At the DFT-LDA level, a (110)-oriented surface of HfW2CrN2 (space group #99) (slab thickness = 4.3 Å) (remark: doubtful) shows a work function of 4.23 eV.
At the LDA (VWN) level, a free-standing 2D crystal of HfSnS2Se2 (space group #10) (1L) shows a theoretical band gap of 0.00 eV.
According to GGA-PBE, Hg substituting for Au in AuCuSn2 (space group #164) (16.7% Hg-doped) (remark: doubtful: differences from other cells or methods may come from unequal k-meshes, smearings or other settings) has a density of states within about 0.4 eV of the Fermi level of 0.349 states/eV per atom.
At the GGA-PBE level, InCu3O2 (space group R-3m) shows a shear modulus (Hill average) of 8.42 GPa, a Young's modulus (Hill average) of 23.82 GPa, an elastic constant C11 of 64.68 GPa, an elastic constant C12 of 37.02 GPa, an elastic constant C13 of 39.28 GPa and an elastic constant C33 of 59.16 GPa.